Computed values

Formula & Space group & Functional & Result \\
\hline
pyrochlore Ti$_{2}$La$_{2}$O$_{7}$ & Fd$\bar{3}$m & r2SCAN & principal component of the electric field gradient at the lanthanum site -20.7 ×10²¹ V/m²; asymmetry parameter of the electric field gradient at La 0.00; size of the La NMR quadrupolar coupling C$_{Q}$ 103 MHz; maximum lanthanum nuclear quadrupole resonance (NQR) frequency 22.1 MHz; principal component of the electric field gradient at the titanium site 1.95 ×10²¹ V/m²; asymmetry parameter of the electric field gradient at Ti 0.00 \\
Fe$_{6}$TiP$_{4}$ & P$\bar{6}$m2 & r2SCAN & principal component of the electric field gradient at the titanium site -0.93 ×10²¹ V/m²; asymmetry parameter of the electric field gradient at Ti 0.00; size of the Ti NMR quadrupolar coupling C$_{Q}$ 5.55 MHz; maximum titanium nuclear quadrupole resonance (NQR) frequency 1.19 MHz \\
C$_{11}$H$_{9}$NO$_{2}$ & P$\bar{1}$ & r²SCAN+rVV10 & principal component of the electric field gradient at the nitrogen site -9.08 ×10²¹ V/m²; asymmetry parameter of the electric field gradient at N 0.28; size of the N NMR quadrupolar coupling C$_{Q}$ 4.49 MHz; maximum nitrogen nuclear quadrupole resonance (NQR) frequency 3.68 MHz \\
RhCa$_{2}$SrBa & P4/mmm & r2SCAN & principal component of the electric field gradient at the rhodium site 1.74 ×10²¹ V/m²; asymmetry parameter of the electric field gradient at Rh 0.00 \\
VIrSrO$_{6}$ & C2 & r2SCAN & principal component of the electric field gradient at the vanadium site 4.23 ×10²¹ V/m²; asymmetry parameter of the electric field gradient at V 0.54; size of the V NMR quadrupolar coupling C$_{Q}$ 5.32 MHz; maximum vanadium nuclear quadrupole resonance (NQR) frequency 1.11 MHz \\
Ga$_{4}$Ru$_{5}$Mo & P4/mmm & r2SCAN & principal component of the electric field gradient at the molybdenum site 6.07 ×10²¹ V/m²; asymmetry parameter of the electric field gradient at Mo 0.00; size of the Mo NMR quadrupolar coupling C$_{Q}$ 3.23 MHz; maximum molybdenum nuclear quadrupole resonance (NQR) frequency 0.968 MHz \\
Mg$_{2}$LaSi$_{2}$ & I4/mmm & r2SCAN & principal component of the electric field gradient at the lanthanum site 6.09 ×10²¹ V/m²; asymmetry parameter of the electric field gradient at La 0.00; size of the La NMR quadrupolar coupling C$_{Q}$ 30.3 MHz; maximum lanthanum nuclear quadrupole resonance (NQR) frequency 6.50 MHz; principal component of the electric field gradient at the magnesium site -0.44 ×10²¹ V/m²; asymmetry parameter of the electric field gradient at Mg 0.00 \\
ZrPa$_{8}$S$_{17}$ & C2/m & r2SCAN & principal component of the electric field gradient at the zirconium site -5.76 ×10²¹ V/m²; asymmetry parameter of the electric field gradient at Zr 0.44; size of the Zr NMR quadrupolar coupling C$_{Q}$ 24.5 MHz; maximum zirconium nuclear quadrupole resonance (NQR) frequency 7.10 MHz \\
Hg$_{3}$OCl$_{4}$ & P2$_{1}$3 & r2SCAN & principal component of the electric field gradient at the oxygen site -15.8 ×10²¹ V/m²; asymmetry parameter of the electric field gradient at O 0.00; size of the O NMR quadrupolar coupling C$_{Q}$ 9.80 MHz; maximum oxygen nuclear quadrupole resonance (NQR) frequency 2.94 MHz \\
YIrSi & P4/nmm & r2SCAN & principal component of the electric field gradient at the yttrium site -3.94 ×10²¹ V/m²; asymmetry parameter of the electric field gradient at Y 0.00; principal component of the electric field gradient at the silicon site -1.09 ×10²¹ V/m²; asymmetry parameter of the electric field gradient at Si 0.00 \\
NiIr2InB & P4/mmm & r2SCAN & principal component of the electric field gradient at the nickel site 3.77 ×10²¹ V/m²; asymmetry parameter of the electric field gradient at Ni 0.00; size of the Ni NMR quadrupolar coupling C$_{Q}$ 14.8 MHz; maximum nickel nuclear quadrupole resonance (NQR) frequency 7.39 MHz; principal component of the electric field gradient at the indium site -5.18 ×10²¹ V/m²; asymmetry parameter of the electric field gradient at In 0.00 \\
Ir$_{3}$RuCa$_{2}$Ge$_{4}$ & P$\bar{4}$m2 & r2SCAN & principal component of the electric field gradient at the calcium site 0.33 ×10²¹ V/m²; asymmetry parameter of the electric field gradient at Ca 0.01; size of the Ca NMR quadrupolar coupling C$_{Q}$ 0.323 MHz; maximum calcium nuclear quadrupole resonance (NQR) frequency 0.069 MHz; principal component of the electric field gradient at the ruthenium site 6.91 ×10²¹ V/m²; asymmetry parameter of the electric field gradient at Ru 0.00 \\